DFT-HSE06 predicts that ordered PbS0.25Te0.75 (P4/mmm) (-1% uniaxial strain along [001]) has a strain averaged over the two transverse directions of 0.057 %. DFT-HSE06 predicts that ordered NbW0.8Mo0.2 (P4/mmm) (remark: without LO-TO splitting) has a highest optical phonon frequency at Γ of 265 cm^-1.